DFT results

PBEsol on HSE06 geometries predicts that the ($\mathrm{Hf_{Zr}}$–$\mathrm{Ge_{Zr}}$) defect complex in monoclinic ZrO$_2$ (space group P2$_1$/c, #14) (-1 charge state, S = 1/2, symmetry close to C1) (remark: this charge is never the stable one) has a summed spin population Σρ(Ge) of 0.43 electrons, a summed spin population Σρ(Hf) of 0.00 electrons, a summed spin population Σρ(O) of 0.49 electrons and a summed spin population Σρ(Zr) of 0.08 electrons.